ωB97M-V/SMD//B3LYP-D4 run on aqueous cleavage of the Ti-N bond of Ti(NH2)3-NHTi(NH2)3 (a cluster model of a nitrogen-rich nitride of Ti) by HF2⁻, microsolvated by 3 extra waters, 1 mol/L etchant, metal binds the entering ligand first (remark: this method missed its lab check; the change with temperature is unreliable; rough, as its top isn't a saddle; the metal has fewer neighbors than in many solids, so may react far more easily than its film; the metal may hold too few waters; ωB97M-V's barriers on metals are below measured ones; forms with a further bridge, which can be much lower, were left out) finished: effective activation Gibbs energy at 80 °C (maximum rise above the lowest preceding minimum, reactants and off-path minima included) = 40.7 kJ mol⁻¹, log₁₀(k_TST/s⁻¹) per bond (80 °C, [etchant] = 1 M) = 6.9
DD-PBE0 on HSE06 geometries run on rutile SnO2 [P42/mnm], Cu on Sn's site, charge 0, spin 3/2, about C2v symmetry, nucleus: Sn with 6 O at 2.05 to 2.08 Å, 3.69 Å from the atom with the most spin, mean of 4 alike (remark: the ground state is unsure; the isotropic part lacks core polarization) finished: Fermi contact term of the ¹¹⁹Sn hyperfine interaction = 16.5 MHz, A_dip(¹¹⁹Sn) (A∥ = A_iso + 2A_dip) = -1.63 MHz
ωB97M-V/C-PCM//B3LYP-D4 run on the aqueous cleavage of the Si-Si bond of SiH(SiH3)2-SiH3 (a cluster model of silicon) by OH⁻, no further explicit waters, etchant at 1 mol/L, associative path (remark: this method missed its lab check; the change with temperature is unreliable; with so few waters the barrier may be far off) finished: log₁₀(k_TST/s⁻¹) per bond (80 °C, [etchant] = 1 M) = 9.0
r2SCAN with semicore states run on amorphous indium-zinc oxide (1:3 In:Zn), In atom (bonded to 6 O at 2.13 to 2.36 Å), defect-free, melt-quenched sample 7 (remark: such values missed their lab check, which had only other elements; a learned potential made the glass) finished: nuclear quadrupole interaction constant C_Q(¹¹⁵In) = -114 MHz
DFT-r2SCAN run on cubic BN, N-site C paired with B-site Mg, trigonal C_3v center, charge q = -1 finished: average C–B bond length over 3 bonds to the defect C = 1.529 Å, net spin magnetic moment = 1 Bohr magnetons
r2SCAN+rVV10 run on Ru(0001) + 1/4 ML O (hcp hollows, 2×2), band of the Ru-O stretch of O bonded to Mo and Ru (one mode per cell) at the reacting site after the step MoO2Cl2 → MoO2Cl* + Cl*, supercell cross-section 1.0 nm² (remark: not checked against measurements; the product may have lower forms) finished: IR intensity per cell with the field normal to the surface = 0.9 km/mol
rev-vdW-DF2 with HSE06 band edges run on CuAu-ordered GaAlAs2 [P-4m2], Pd on Al's site, an ordered alloy, with the pure elements as reservoirs (remark: not checked against measurements) finished: midgap formation energy = 2.33 eV, equilibrium charge state for a mid-gap Fermi level = -1 e
ωB97M-V//r2SCAN+rVV10 run on MnCl2 (10-14) surface, reaction Mn* + 2 Cl* + HBr(g) → Mn vacancy + MnClBr(g) + HCl(g) at a top Mn atom (originally bonded to 5 Cl), 1.58 nm^2 surface supercell (remark: r2SCAN+rVV10 missed its lab check on which materials etch) finished: overall energy of reaction per atom etched = 2.97 eV